Computed values

When an O atom (bonded to 1 In and 3 Zn; 2.75 Å from the defect) at an O vacancy holding two H (charge +2; as one H on metal and a hydroxyl; the missing O was bonded to 1 In, 1 Ga and 1 Zn; nearest metals Zn at 1.9 Å, In at 2.1 Å, Ga at 2.7 Å, Zn at 3.4 Å and Zn at 3.4 Å) in low-density a-InGaZnO4 (ρ = 5.53 g/cm³) is calculated with HSE06 on r2SCAN geometries (remark: such values missed their lab check; a learned potential made the glass; the sign means little, as η is near 1), the ¹⁷O C_Q is 1.53 MHz.